With r2SCAN meta-GGA, we obtain for NiAs-type ScTe (+2.4% uniaxial strain along [0001]) a resistivity times mean free path, ρλ (in the basal plane) of 24.95 10⁻¹⁶ Ω m², a resistivity times mean free path, ρλ (along c) of 12.73 10⁻¹⁶ Ω m², an energy relative to the unstrained cell of 2.307 meV/atom and a uniaxial stress, positive in tension of 1.274 GPa.